First-principles data

- rhombohedral CoRh2Sc4Zn (R-3m), Cu_Rh, site fraction 1/8: DFT-HSE06 substitution energy 1.75 eV
- MoCr, (110) film, about 10 Å thick, with Fe for the outermost Cr: DFT-r2SCAN (remark: doubtful) largest spin moment on one atom 2.639 μB
- tetragonal CaRuSn (P4/nmm): DFT-r2SCAN density of states within about 0.2 eV of the Fermi level 0.347 states/eV per atom
- trigonal AuPdSbSn (P3m1): DFT-r2SCAN energy of formation -0.28 eV per atom
- monoclinic As2GaIn5Sb4 (Pm), Ge_Sb (site 4 of 4), site fraction 1/8: DFT-HSE06 density of states within about 0.4 eV of the Fermi level 0.390 states/eV per atom
- FePO4 (P-1), neutral H interstitial, 36-atom cell, from the pure elements: DFT-r2SCAN defect formation energy 0.15 eV
- Zr8N8Te3Se (Imm2): DFT-PBEsol energy of formation -1.61 eV per atom
- HfRuRhIn (F-43m), neutral Hf vacancy, 32-atom cell: DFT-HSE06 density of states within about 0.4 eV of the Fermi level 0.279 states/eV per atom
- cubic SiSn (I213), (001) surface, 3.6-Å-thick slab passivated with hydrogen: r2SCAN+SOC electron affinity 3.14 eV
- stannite Cu2SiTe4Zn (I-42m), Nb_Si, site fraction 1/4: vdW-DF-C09 (remark: doubtful: it includes the strain energy of another functional's geometry) substitution energy 0.76 eV
- monoclinic Cd8O2S5Se (Pm): DFT-HSE06 energy of formation -0.80 eV per atom
- trigonal N4Ta2TiW (P3m1), (11-20) surface, film thickness 4.3 Å: DFT-r2SCAN work function 4.20 eV
- tetragonal BiIn2LiSe2 (I-4m2): DFT-r2SCAN lattice constant a 4.455 Å, lattice constant c 18.18 Å, density 5.555 g/cm³, mean distance to the nearest neighbour 2.652 Å, mean distance from Se to its 4 nearest neighbours 2.621 Å
- trigonal B2C2HfSr (P-3m1), neutral V_Hf, supercell size: 24 atoms, reference: pure elements: LAK (remark: doubtful: it includes the strain energy of another functional's geometry) defect formation energy 0.80 eV
- NbRhPt3 (Cmcm), (001) surface, 7.7 Å film: optB86b-vdW work function 5.18 eV
- cubic LiNbOsSn (F-43m), (110) surface, film thickness 6.7 Å: r2SCAN+D3(BJ)-ATM+SOC (remark: doubtful: it includes the strain energy of another functional's geometry) surface energy 2.28 J/m²
- NaLiCuAs (Ama2): HSEsol hole mass (harmonic mean over directions) 0.429 m_e
- rhombohedral Bi2PbPo4 (R-3m): rVV10 bulk modulus 37 GPa
- monoclinic Sb2TiZr (P21): DFT-PBEsol (remark: without LO-TO splitting) top optical phonon 237 cm⁻¹
- Ruddlesden-Popper Ba2ZrO4 (I4/mmm), Ga substituting for Zr, 1 in 5: DFT-r2SCAN lattice constant a 4.163 Å, lattice constant c 13.42 Å, mean distance from the doped site to its 6 nearest neighbours 2.036 Å, change in volume per atom -1.955 %
- monoclinic BiLaNa2Te4 (P2/m), neutral V_Na (site 2 of 2), 32-atom simulation cell: DFT-r2SCAN mean outward shift of the defect site's first shell of neighbours -0.006 Å, largest shift of a host atom 0.053 Å
- hexagonal GaPt2Y (P63/mmc), (11-20) surface, film thickness 10.8 Å: DFT-PBEsol work function 4.03 eV
- CrB-type BTa, (100) surface, film thickness 9.8 Å: DFT-r2SCAN density of states within about 0.2 eV of the Fermi level 0.452 states/eV per atom
- trigonal Fe2K3NaO8 (P-3m1): r2SCAN+rVV10 largest spin moment on one atom 1.337 μB